At the optB88-vdW level, W2S3Te (Imm2) (remark: doubtful: it includes the strain energy of another functional's geometry) shows a formation energy per atom of -0.72 eV/atom.
At the PBE level, Ca₂Pr₃FeAl₈ (#160) shows a formation energy per atom of -0.31 eV/atom.
At the SevenNet-l3i5 (machine-learned potential) level, AuHgPb₈ (#21) shows a formation energy per atom of 0.00 eV/atom.
According to MS2, BaSrTi₂O₆ (#44) (remark: doubtful: it includes the strain energy of another functional's geometry) has a formation energy per atom of -3.30 eV/atom.
According to PBE, MgP₂W₂O₁₀ (#1) has a formation energy per atom of -2.03 eV/atom.
At the revTPSS level, AgAu₄In (#187) (remark: doubtful: it includes the strain energy of another functional's geometry) shows a formation energy per atom of -0.06 eV/atom.
At the LDA level, Hf4S7Se (Pm) (remark: doubtful: it includes the strain energy of another functional's geometry) shows a formation energy per atom of -1.65 eV/atom.
According to PBEsol, Cd₆SSe₂Te₃ (#8) (remark: doubtful: it includes the strain energy of another functional's geometry) has a formation energy per atom of -0.44 eV/atom.
At the PET-OMat-S (machine-learned potential) level, TaSiC₂ (#186) shows a formation energy per atom of 0.08 eV/atom.
According to SevenNet-l3i5+D3(BJ) (machine-learned potential), PbAl₂ZrO₆ (#155) has a formation energy per atom of -2.61 eV/atom.
According to AM05, MgTe (#216) has a formation energy per atom of -0.81 eV/atom. In experiments on MgTe (wurtzite, P63mc), the formation enthalpy is -209.2 kJ/mol (298 K).
At the MS2 level, ZrMoN₂ (#123) shows a formation energy per atom of -0.98 eV/atom.
According to PBE, huntite-type YGa₃B₄O₁₂ has a formation energy per atom of -2.37 eV/atom.
At the PBE level, CoSb₂ (#58) (remark: doubtful: it includes the strain energy of another functional's geometry) shows a formation energy per atom of -0.15 eV/atom. In the lab, CoSb2 (P21/c) shows a formation enthalpy of -54 kJ/mol (298 K).
At the PBE level, KAgIn₂Te₄ (#82) shows a formation energy per atom of -0.42 eV/atom.
At the SevenNet-l3i5 (machine-learned potential) level, KHgCl3 (Pm-3m) shows a formation energy per atom of -1.14 eV/atom. As measured, KHgCl3 (phase not stated) has a formation enthalpy of -671.1 kJ/mol, or -1.391 eV/atom.
According to PET-OMat-S (machine-learned potential), CaCdGeSe₃ (#174) has a formation energy per atom of -0.65 eV/atom.
According to PET-OMat-S (machine-learned potential), TiMoCo4 (Pmma) has a formation energy per atom of -0.14 eV/atom.
At the PBE level, HgZn2Te3 (P63mc) shows a formation energy per atom of -0.45 eV/atom.
At the PET-OMat-S (machine-learned potential) level, Y₃Sc₄AlN₈ (#6) shows a formation energy per atom of -1.71 eV/atom.
At the PET-OMat-S (machine-learned potential) level, NbTaMo2 (Fm-3m) shows a formation energy per atom of -0.14 eV/atom.
At the PBE+U level, Gd₂Co₁₅Ga₂ (#166) shows a formation energy per atom of -0.11 eV/atom.
At the LDA level, Ge₂BiSb₃Te₈ (#8) shows a formation energy per atom of -0.01 eV/atom.
At the PBE+rVV10L level, NbAg (#166) shows a formation energy per atom of 0.28 eV/atom.
At the revPBE level, MnFe₂CoNi₈ (#123) (remark: doubtful: it includes the strain energy of another functional's geometry) shows a formation energy per atom of -0.09 eV/atom.
At the LDA level, ZrVSiGe (Pmm2) shows a formation energy per atom of -0.46 eV/atom.
According to r2SCAN, spinel Mg₂VO₄ (ferromagnetic order) has a formation energy per atom of -2.86 eV/atom.
At the r2SCAN level, PbCaH₄ (#31) shows a formation energy per atom of -0.10 eV/atom.
At the PBEsol level, Ir2RuCuAl8 (Cmmm) shows a formation energy per atom of -0.43 eV/atom.
According to PBE, cubic ZnIn₂S₄ (#227) (remark: doubtful: it includes the strain energy of another functional's geometry) has a formation energy per atom of -0.64 eV/atom.
According to r2SCAN, FeCoNi (#107) (remark: doubtful: it includes the strain energy of another functional's geometry) has a formation energy per atom of -0.03 eV/atom.
At the LDA level, CdSn₅O₆ (#35) shows a formation energy per atom of -1.31 eV/atom.